First-principles data

r2SCAN meta-GGA predicts that a Zn atom (bonded to 4 O; 3.73 Å from the defect) at interstitial H (charge -1; as H on metal; nearest metals Zn at 1.6 Å, Zn at 1.6 Å, In at 2.9 Å, In at 2.9 Å and In at 3.2 Å) in amorphous In-Zn-O with In:Zn = 1:1 (remark: not checked against measurements; a learned potential made the glass; usually not the lowest form at this charge; includes a lasting rearrangement of the glass; without the cell's charged background, about 0.2 eV higher per unit of positive charge; with the core hole its sign may differ) has an initial-state Zn 1s binding energy relative to the average for zinc in the defect-free film of -0.18 eV and a defect-induced initial-state shift in the Zn 1s binding energy of the same atom of -0.15 eV.
r²SCAN on HSE06 geometries gives Mg on Hf's site next to a vacancy of O in HfZrO4 [Pc] (polar orthorhombic phase, Hf and Zr in alternate (001) planes, charge -1, spin 1/2, on the O site with 2 Hf and 1 Zr at a mean 2.11 Å, about C1 symmetry, nucleus: Mg with 5 O at 2.09 to 2.19 Å, part of the defect, 3.97 Å from the atom with the most spin) (remark: the isotropic part lacks core polarization) an isotropic HFCC of magnesium-25 of -9.96 MHz and an axial component b of the ²⁵Mg hyperfine tensor (A_∥ = A_iso + 2b) of -0.79 MHz.